Simulation summary

a bilayer of MoSSe (Se-Mo-S from the bottom) on MoSSe (S-Mo-Se from the bottom) sliding from AbA BcB to AbA CaC stacking (under a vertical pressure of 2 GPa, sites lettered from the bottom, anions in capitals) was studied in optB86b-vdW (remark: not checked against measurements; sensitive to the choice of valence shells), where its barrier height along the sliding path equals 26.91 meV per unit cell, its areal sliding energy barrier equals 2.987 meV/Å^2 and its maximum interlayer shear stress equals 809 MPa.

Within rev-vdW-DF2, a parallel MoSi2N4 bilayer sliding from AbBcBbA BcCaCcB to AbBcBbA CaAbAaC stacking (under a vertical pressure of 2 GPa, sites lettered from the bottom, anions in capitals) (remark: not checked against measurements; this method probably binds layers somewhat too strongly) is found to have a barrier height along the sliding path of 18.45 meV per unit cell and an areal sliding energy barrier of 2.527 meV/Å^2.